DFT results

compound, system, functional, remark, initial-state energy relative to the isolated neutral site and gas-phase HF [eV], apparent activation energy relative to the separated neutral site and gas-phase HF [eV]
vacant O site near the boundary between HfO2/SiO2 and a Si0.75Ge0.25(001) layer constrained to the in-plane Si lattice constant, "0.7 Å into the amorphous SiO2 from interface 1, the upper (001) face of Si0.75Ge0.25 against SiO2, total charge 0, reaction: Si-Si + HF → Si-F + H-Si", r²SCAN+rVV10, one path at one site in one model; not checked against measurements, -0.46, 0.63